Simulation summary

B-terminated aluminium diboride-type HfB₂(0001)–Sb(0001) interface by r2SCAN+rVV10 → work of separation 1.50 J/m², contact angle 0 degrees, spacing 2.18 Å
GaN–Si₀.₉Al₀.₁O₁.₁₉N₀.₅₁ interface by r2SCAN with hybrid band edges (remark: a learned potential made the glass) → hole barrier 0.939 eV